Computed values

crystal, symmetry, case, theory, remark, result
S1 Se3 Zn4, P3m1, "(11-20) facet, 3.9 Å film", r2SCAN, -, electron affinity (EA) 2.99 eV
Au5Sn, R32, "Mn substituting for Au (next to 9 Au and 3 Sn), 1 in 20", TASK, -, spin polarisation of the electronic states near the Fermi level -8.63 %; largest local spin magnetic moment μ_spin 4.437 μB
Cd1 P1 Pd5, P4/mmm, "As-for-P substitution, 1 in 4", PBEsol+DMFT, -, largest screened d-shell local moment in the paramagnetic phase 0.015 μB; largest instantaneous d-electron local moment 0.678 μB
Nb1 Pd1 Ti1 Zn1, P4mm, -, PBEsol, -, "c13 128.7 GPa; c33 232.7 GPa; c44 65.28 GPa; Poisson's ratio (Hill) 0.372; speed of sound (longitudinal, polycrystalline) 5.117 km s⁻¹; transverse acoustic velocity vT in polycrystalline form 2.309 km s⁻¹"
Hf4 In2 N7 Sc1, C2/m, -, LDA, -, D(E) averaged from about 0.4 eV below to about 0.4 eV above EF 0.171 states/eV per atom
CsKAcBiTe4, P2/m, -, r2SCAN, doubtful, electron band mass 0.27 m₀
Fe1 La2 Ru1 Si4, Amm2, "neutral Ru-on-Fe antisite, 32-atom cell, from the pure elements", PBEsol, -, energy of formation -0.64 eV
HfTi2N2, Immm, "(100) surface, 9.3 Å film", r2SCAN, -, work function φ 3.25 eV